| Compound | Space group | System | Theory | Remark | Result |
|---|---|---|---|---|---|
| Zr3Ti3Sn2Si | P-62m, no. 189 | - | GGA-PBEsol | - | average volume per atom 19.3 A^3/atom |
| SrInClBr2 | P2_1/m, no. 11 | (001) biaxial strain, ε = -1.2% | GGA-PBEsol | without LO-TO splitting | highest-frequency Γ mode without LO–TO splitting 189 cm-1 |
| BaSrBiTaO6 | R3 | - | r²SCAN | - | maximum zone-centre vibrational frequency of the computational cell 769.1 cm-1; alloy formation enthalpy from the R-3 parent compounds Ba2BiTaO6 and Sr2BiTaO6 4.795 meV/atom |
| TaTiGe | P-62m, no. 189 | - | TM | doubtful: it includes the strain energy of another functional's geometry | enthalpy of formation -0.59 eV/atom |
| In2GaAl3P6 | P31m, no. 157 | - | SevenNet-l3i5 (machine-learned potential) | - | enthalpy of formation -0.46 eV/atom |
| ordered In0.5Ga0.25Al0.25S | I-4, no. 82 | - | DFT-LDA | - | theoretical band-gap energy 1.56 eV |
| RbH2I | Pmmn, no. 59 | - | r²SCAN | without LO-TO splitting | highest-frequency Γ mode without LO–TO splitting 4386 cm-1 |
| Li2TiO3 (lithium metatitanate) | Imm2, no. 44 | - | optB88-vdW | - | hole effective mass m_h* harmonically averaged over directions 1.488 m_0 |